Simulation summary

r2SCAN+rVV10 gives wurtzite-type ZnO with beryllium substituted on 8.33% of the cation sites ((0001) film, biaxial strain ε = -1%, one quasi-random cation arrangement in a Zn44Be4O48 cell) (remark: not checked against measurements) a longitudinal sound speed along c at open circuit of 6.87 km/s. r2SCAN+rVV10 gives a free-standing (-101) film of 5 cation layers cut from monoclinic (P21/c) ZrO2 (bare) (remark: not checked against measurements) a mean bond length of O bound to 2 cations (at the surface) of 2.01 Å, a mean Bader charge of O bound to 2 cations (at the surface) of -1.30 e, a mean bond length of O bound to 3 cations (at the surface) of 2.11 Å and a mean Bader charge of O bound to 3 cations (at the surface) of -1.31 e. harmonic transition-state theory on optB88-vdW//rev-vdW-DF2 predicts that the reaction chain-C6* → CCCC* + C2* on Si-terminated IrSi(011) (axes b < a < c) (chain-C6: a chain of bare carbon atoms) (remark: the same calculation in rev-vdW-DF2 missed its lab check on barriers) has a log10 of the forward rate constant in s⁻¹ (200 °C) of -6.4, a log10 of the forward rate constant in s⁻¹ (300 °C) of -3.0, a log10 of the forward rate constant in s⁻¹ (400 °C) of -0.7 and a log10 of the backward rate constant in s⁻¹ (300 °C, per site at unit coverages) of 2.1. ωB97M-V//ωB97X-D3(BJ) gives gaseous RhCp(C2H4) (name: (cyclopentadienyl)(ethylene)rhodium) (remark: not checked against measurements) a vertical ionization energy of 6.96 eV, an adiabatic ionization energy of 6.59 eV, a vertical electron affinity of 0.55 eV, an adiabatic electron affinity of 1.05 eV and an anion vertical detachment energy of 1.42 eV.